Q: What does HSE06 on r2SCAN geometries give for tetragonal SnO2 (P42/mnm) with 2.08% of the O atoms replaced by I (1.1×10²¹ cm⁻³) (neutral dopants repeated periodically, r2SCAN lattice constants of the undoped host, site symmetry m (Cs), SOC neglected) (remark: not checked against measurements; another form is close in energy, and other methods may prefer it)?
A: The number of free electrons per dopant is 1.